## Zr₆C₃N₂ [No. 12]
AM05 results
theoretical bandgap energy: 0.00 eV

## Lu₂S₃ [No. 62]
rVV10 results
theoretical bandgap energy: 0.76 eV
experiment: Lu2S3 (corundum, R-3c): band gap 3.18 eV

## BeTe [P-3m1]
PBE0 results
theoretical bandgap energy: 3.25 eV
experiment: BeTe (F-43m): band gap 2.8 eV

## BaCaGe₄Se₁₀ [No. 1]
GGA-PBEsol results
theoretical bandgap energy: 0.39 eV

## MgTiGa₂ [No. 123], +1.6% [001] uniaxial strain
AM05 results
theoretical bandgap energy: 0.00 eV

## Si₃As₄ [No. 227]
HSE12s results
theoretical bandgap energy: 0.00 eV

## FrCsAgTlCl₆ [No. 216]
LDA results
theoretical bandgap energy: 0.00 eV

## RuRhSn₄ [No. 97]
r2SCAN+D3(BJ) results
theoretical bandgap energy: 0.00 eV

## Ba2SrB2O6 [R-3m]
TASK results
theoretical bandgap energy: 6.17 eV

## PbZn₂Te₃ [No. 44], same cell size and shape as HgZn₂Te₃
HSE results
theoretical bandgap energy: 1.21 eV

## InAl₅P₃Sb₃ [No. 156]
PBEsol+D3(BJ) results
theoretical bandgap energy: 0.00 eV

## Pd₃Hg [No. 139], same cell size and shape as Pd₃In
LDA results
theoretical bandgap energy: 0.00 eV